* tetragonal CdBaSbF (P4/nmm): r²SCAN+rVV10 valence-band separation Ev1 − Ev2 0.00 eV
* monoclinic GaNbTi3 (P21/m): r2SCAN computed bandgap 0.00 eV